DFT results

At the MGGAC level, the (110) facet of Ti4IrCu (space group P4/mmm, tetragonal) (6.4 Å thick layer) shows a workfunction of 4.14 eV.
At the SevenNet-l3i5 (machine-learned potential) level, gallium monoxide (GaO) (space group Immm, orthorhombic) (remark: doubtful: it relaxed to a cell whose proportions differ from the given one's by over 8%) shows a formation energy per atom of -1.40 eV atom⁻¹.
According to r²SCAN, Mn substituting for Cr in CrAl (space group Fd-3m) (1 in 16) has a cell parameter a of 6.054 Å, a mean distance between the dopant and its 8 nearest neighbours of 2.610 Å and a change in average atomic volume of 0.868 %.
According to rVV10, ordered ZrIBr0.25Cl0.75 (space group P1, triclinic) has a compression modulus of 27 GPa.
At the r²SCAN level, the (100) facet of Cs2AuMnBr6 (space group I4/mmm, tetragonal) (11.6 Å thick layer) shows a maximum local spin moment of 3.997 μ_B.
According to PET-MAD-S 1.6+D3(BJ) (machine-learned potential), ordered Al0.25Ga0.75PS3Se (space group P1, triclinic) has an atomic volume of 23.1 A^3/atom.
According to r²SCAN, Ru substituting for Rh in Nb6FeRh (space group Pm-3) (1 in 4) (remark: doubtful: the average over energy may be far from the value at the Fermi level itself, and can even change the other way) has a DOS within ~0.4 eV of E_F of 0.745 states/eV per atom.
According to HSE, the point defect Cu_Ni in Ru3IrNiAl5 (space group P4mm, tetragonal) (1-in-4 replacement) has a DOS within ~0.4 eV of E_F of 0.269 states/eV per atom.
At the PET-OMAD-S (machine-learned potential) level, ordered CsCuCdSe0.5S1.5 (space group Cm, monoclinic) (remark: doubtful: the cell and its end members may not have kept one structure) shows a ΔH_mix relative to CsCuCdSe2 (Cmme) and CsCuCdS2 (Cmme) of 1.549 meV/atom.
At the HSE06+D3 level, a two-dimensional (2D) nanosheet of scandium iodide (ScI3) (space group R-3, rhombohedral) (number of layers: 2) shows a cleavage energy E_cl of 0.13 J m-2.
At the r²SCAN level, LaAgGa2Al (space group I-4m2, tetragonal) shows a DOS within ~0.4 eV of E_F of 0.275 states/eV per atom.
At the r2SCAN+rVV10 level, the (101) surface of TiBi2 (space group I4/mcm) (6.7 Å film) shows a DOS within ~0.2 eV of E_F of 0.681 states/eV per atom.
According to MACE-MPA-0 (machine-learned potential), RhAu8 (space group I4/mmm, tetragonal) has a formation energy per atom of 0.05 eV atom⁻¹.
According to HSE, Cs2Cd2OSe2 (space group P-1, triclinic) has an atomic volume of 30.2 A^3/atom.
At the mBEEF level, the point defect Br_Se (3-fold site) in Sb6Se4Te5 (space group C2/m, monoclinic) (1-in-12 replacement) (remark: doubtful: it includes the strain energy of another functional's geometry) shows an energy of substitution of -0.28 eV.
According to PBEsol+DMFT, a neutral S vacancy (site 1 of 4) in KCr5S8 (space group C2/m) (28-atom cell) (remark: not the ground state) has a largest long-lived d-shell local moment in the paramagnetic state of 3.593 μ_B and a highest instantaneous on-site magnetic moment of the d electrons of 3.758 μ_B.
According to HISS, the (100) surface of Pt5Sn (space group C2/m) (8.3 Å film) has a workfunction of 5.12 eV.
According to r2SCAN+D3(BJ), the (100) facet of Cs2PdS2 (space group Cmc2_1, orthorhombic) (3.7 Å thick layer) has a calculated band gap of 0.75 eV.
At the HSE level, ZnSnGe2O7 (space group C2) shows a cell parameter a of 6.667 Å, a lattice constant b of 8.507 Å and a lattice parameter c of 4.923 Å.
At the mBEEF level, the point defect Cd_Al (site 5 of 5) in TiNiAl5 (space group R3m, rhombohedral) (1-in-20 replacement) (remark: doubtful: it includes the strain energy of another functional's geometry) shows an energy of substitution of 0.75 eV.
According to PET-MAD-S 1.6 (machine-learned potential), Mo3Ru5 (space group P-6m2, hexagonal) (remark: without LO-TO splitting) has a highest-frequency Γ mode without LO–TO splitting of 220 cm^-1.
At the evGW0@r2SCAN level, the point defect Mg_Zn (q = 0) in ordered Mg0.5Zn0.5S (space group I-42d, tetragonal) (32 atoms/cell) shows a calculated maximum bandgap in the neighbourhood of the Fermi energy of 4.515 eV and a calculated energy separation between the highest filled and lowest empty states of 4.515 eV.
At the LDA level, the point defect Vac_Bi (q = 0) (site 1 of 2) in CaBiO3 (space group C2/c, monoclinic) (40 atoms/cell) shows a calculated energy separation between the highest filled and lowest empty states of 0.000 eV.
At the GGA-PBEsol level, the point defect Si_N (next to 1 In and 5 Sc) in Sc2InN3 (space group P4/nmm, tetragonal) (dopant: Si, 8.33%) shows a cell parameter a of 3.238 Å, a lattice parameter c of 14.39 Å, a mean distance between the dopant and its 6 nearest neighbours of 2.529 Å and a change in average atomic volume of 7.707 %.